First-principles data

Task: estimate the DFT-r2SCAN result for a substitutional Cr atom in Rh (space group Fm-3m) (remark: it's magnetic in only some functionals).
Answer: relaxation volume (216-site supercell) -0.8 Å³, distance from the defect atom to the nearest Rh atom 2.67 Å, Bader charge of the Cr defect atom 1.02 e and local magnetic moment of the Cr defect atom along the cell's 2.50 μB

Task: estimate the DFT-HSE06 result for the F–Al complex (F_{O}–Al_{Si}) in quartz (SiO2) (space group P3_221) (charge +1, spin 1/2, about C1 symmetry, nucleus: Si with 4 O at 1.59 to 1.65 Å, 1.65 Å from the atom with the most spin) (remark: HSE06, which gave the structure, may spread the hole too far).
Answer: net spin on the atom (in its Voronoi cell) -0.011 electrons, net s spin on the atom (in its PAW sphere) -0.003 electrons, net p spin on the atom (in its PAW sphere) -0.007 electrons and net d spin on the atom (in its PAW sphere) -0.004 electrons

Q: What does RPA give for the Σ3 (111)[1-10] symmetric tilt grain boundary in diamond-cubic Si (remark: not checked against measurements; a coarse k-mesh)?
A: The grain boundary energy is 0.028 J/m².

Q: What does DFT-r2SCAN give for an O atom (bonded to 1 In, 1 Ga and 2 Zn at 1.84 to 2.51 Å) in amorphous InGaZnO4 (defect-free, quenched sample 8) (remark: such values missed their lab check; a learned potential made the glass)?
A: The quadrupole coupling C_Q of ¹⁷O is 2.62 MHz and the field-gradient asymmetry η is 0.69.

Task: estimate the DFT-r2SCAN result for an O atom (bonded to 2 In and 1 Zn; 3.18 Å from the defect) at interstitial H (charge -1; as H on metal; nearest metals In at 1.8 Å, Zn at 2.3 Å, Zn at 2.7 Å, Zn at 2.9 Å and Zn at 3.0 Å) in amorphous In-Zn oxide (In:Zn = 1:1) (remark: not checked against measurements; a learned potential made the glass; usually not the lowest form at this charge; includes a lasting rearrangement of the glass; without the cell's charged background, about 0.2 eV higher per unit of positive charge; with the core hole its sign may differ).
Answer: initial-state O 1s binding-energy shift (relative to its element's mean in the defect-free film) -0.69 eV and initial-state O 1s binding-energy shift (relative to the same atom without the defect) -0.10 eV

Task: estimate the PBE0-D3(BJ) result for the gas-phase reaction Rh(iPr-amd)(CO)2 → Rh(CO)2 + iPr-amd (iPr-amd: N,N'-diisopropylacetamidinato) (remark: not checked against measurements).
Answer: bond dissociation enthalpy at 298 K 378.2 kJ/mol and reaction entropy at 298 K and 1 bar 212 J/(mol K)

Q: What does r2SCAN ΔSCF on r2SCAN+rVV10 geometries give for a surface Mo atom (bonded to H and 10 Mo; level with the adsorbate-free surface's top heavy atom; one of 2 alike) beside reacted H2 (split into 2 × H (on Mo)) on bare Mo(110) slab (adsorption density 0.89 nm⁻²) (remark: other products may be lower)?
A: The core-level Mo 3d5/2 binding energy (from the Fermi level, calibrated to one measured line) is 227.71 eV, the core-level Mo 3d5/2 binding-energy shift (relative to the substrate's own line) is -0.19 eV, the initial-state part of the Mo 3d5/2 shift (relative to the substrate's own line) is -0.06 eV and the final-state (screening) part of the Mo 3d5/2 shift (relative to the substrate's own line) is -0.13 eV.

Q: What does optB88-vdW//rev-vdW-DF2 give for the reaction Ru(tmm)(CO)3* → Ru(CO)3* + tmm* on Ru(0001) precovered with 7.5 H per nm² (1.59 nm² cell, tmm: trimethylenemethane) (remark: the same calculation in rev-vdW-DF2 missed its lab check on clean surfaces' barriers; an adsorbed state may be short-lived; DFT didn't follow the whole path)?
A: The activation barrier from the adsorbed reactant is 0.45 eV.

Task: estimate the ωB97M-V/SMD//B3LYP-D4 with no outer waters result for [Ca(C3H2O4)(H2O)7](aq) (square antiprismatic, singlet, ligand bound by 1 carboxyl O; ligand, in any protonation state: malonate).
Answer: intrinsic atomic orbital charge on Ca 1.75 e, intrinsic atomic orbital charge on the malonate ligand -1.73 e, mean intrinsic atomic orbital charge per water ligand 0.00 e and intrinsic atomic orbital charge on the most positive H 0.422 e

Q: What does transition-state theory on r2SCAN+rVV10 give for the reaction C3H7Cl2OSi* + H* → C3H8Cl2OSi at a full inhibitor layer of trichloro(propyl)silane (bound by Si(nPr)Cl3 + H* → SiC3H7Cl2* + HCl; 2.5 per nm²) on a-HfO2 slab with 6.7 surface OH per nm² (cell footprint 1.19 nm²) (remark: this method missed its lab check on layers' densities and losses; one patch of a glass that a learned potential made)?
A: The log10 of the rate constant of desorption of the gaseous product in s⁻¹ (250 °C) is 5.0.

Task: estimate the DFT-r2SCAN result for an O atom (bonded to 2 In and 2 Zn; 3.07 Å from the defect) at an O vacancy holding one H (charge +1; as H on metal; the missing O was bonded to 3 In and 1 Zn; nearest metals Zn at 1.6 Å, In at 2.1 Å, In at 2.6 Å, Zn at 3.0 Å and In at 3.0 Å) in amorphous In-Ga-Zn-O (In:Ga:Zn = 5:1:3) (remark: not checked against measurements; a learned potential made the glass; without the cell's charged background, about 0.2 eV higher per unit of positive charge; with the core hole its sign may differ).
Answer: initial-state O 1s binding-energy shift (relative to its element's mean in the defect-free film) -0.30 eV and initial-state O 1s binding-energy shift (relative to the same atom without the defect) -0.28 eV

Task: estimate the DFT-r2SCAN result for diffusion of interstitial Ga in bixbyite Y2O3 (path: the lowest for long-range travel, charge +1) (remark: a rival form or path lies close; not checked against measurements).
Answer: lowest principal value of the saddle's elastic dipole less the ground state's orientation average (positive if it expands the crystal) 2.6 eV, middle principal value of the saddle's elastic dipole less the ground state's orientation average (positive if it expands the crystal) 4.5 eV and highest principal value of the saddle's elastic dipole less the ground state's orientation average (positive if it expands the crystal) 8.7 eV